Computed values

rhombohedral ThNF (R-3m)
functional: GGA-PBEsol
average electron effective mass: 1.22 m0

Cs2LiYI6 (Fm-3m), +2% uniaxial strain along [110]
functional: r²SCAN
remark: doubtful
average electron effective mass: 1.02 m0

rhombohedral Li2TlAsI6 (R-3)
functional: r²SCAN
remark: doubtful
average electron effective mass: 0.55 m0

tetragonal Ca3GeSe4 (P4/mmm)
functional: GGA-PBEsol
average electron effective mass: 0.15 m0

triclinic C6H6N2O2Te (P-1)
functional: rVV10
average electron effective mass: 2.23 m0

Rb2Au2SeS5 (C2)
functional: OFR2
average electron effective mass: 0.58 m0

tetragonal lead zinc fluoride (Pb2ZnF6) (I4/mmm)
functional: DFT-LDA
average electron effective mass: 0.98 m0

orthorhombic strontium lead oxide (Sr2PbO4) (Cmce)
functional: TM
average electron effective mass: 0.50 m0

tetragonal magnesium lithium tin sulfide (MgLi2SnS4) (I-42m)
functional: GGA-PBEsol
average electron effective mass: 0.32 m0

triclinic C22H24S2 (P-1)
functional: optB88-vdW
remark: doubtful
average electron effective mass: 4.81 m0

beta-O (R-3m), +1% isotropic strain within the (0001) plane
functional: TM
average electron effective mass: 3.04 m0

Au2HgSnSSe3 (Cm)
functional: r²SCAN
average electron effective mass: 0.33 m0

orthorhombic OF2 (Pnma)
functional: rev-vdW-DF2
remark: doubtful: the pseudopotential, basis or grid may have caused an error
average electron effective mass: 2.27 m0

C14H12F4Br2N2 (P21/c)
functional: DFT-LDA
average electron effective mass: 1.80 m0

monoclinic C14H8S2 (P21/c), at the lattice parameters of C14H8Se2
functional: DFT-LDA
remark: doubtful
average electron effective mass: 2.79 m0

orthorhombic niobium sulfide (Nb2S5) (Pnma)
functional: MGGAC
average electron effective mass: 0.92 m0

triclinic P4SeO7 (P-1), P = 2 GPa
functional: TASK
average electron effective mass: 0.99 m0

rhombohedral ordered Hf0.4Zr0.4Ti0.2O2 (R3m)
functional: r²SCAN
average electron effective mass: 3.55 m0

monoclinic C24H16 (P21), P = 2 GPa
functional: r²SCAN+D3(BJ)
average electron effective mass: 2.29 m0

vacancy-ordered double perovskite Cs2PtCl6, under uniaxial strain of +1.6% in the [110] direction
functional: HSE
remark: doubtful
average electron effective mass: 0.80 m0

dolomite CaMgC2O6 (R-3), +0.8% uniaxial strain along [11-20]
functional: GGA-PBEsol
remark: doubtful: two programs disagree under PBEsol
average electron effective mass: 1.90 m0

monoclinic C5H8NO3PSe (P21/c)
functional: rVV10
remark: doubtful
average electron effective mass: 7.41 m0

monoclinic Al2Ge2O7 (C2/m), P = 9 GPa
functional: r²SCAN
average electron effective mass: 0.38 m0

monoclinic ordered Cs2Cd0.5Zn0.5Ge (C2/m)
functional: r²SCAN
average electron effective mass: 0.52 m0

LiHTe (Pmc21), +0.75% biaxial strain in the (100) plane
functional: GGA-PBEsol
remark: doubtful
average electron effective mass: 0.50 m0

cubic CSe2 (Pa-3), P = 1 GPa
functional: rVV10
average electron effective mass: 1.50 m0

MnGeO2 (Cmc21), -1% biaxial strain in the (010) plane
functional: rev-vdW-DF2
average electron effective mass: 0.44 m0

orthorhombic GeH3Cl (Cmc21)
functional: HSE06+D3
average electron effective mass: 0.57 m0

beta-acetonitrile (C2H3N) (Cmc21), P = 2 GPa
functional: TASK
average electron effective mass: 1.15 m0

trigonal silver gallium sulfide (AgGaS2) (P3m1)
functional: GGA-PBEsol
remark: doubtful: the cells may differ in a second way, such as a distortion that only some of them made, so their differences needn't come from the stated change
average electron effective mass: 0.29 m0

Sr2SnGeO6 (C2/m)
functional: r²SCAN-L
average electron effective mass: 0.31 m0

tetragonal SbOBr (P4/nmm)
functional: vdW-DF-cx
remark: doubtful: it relaxed to a cell whose proportions differ from the given one's by over 8%
average electron effective mass: 0.40 m0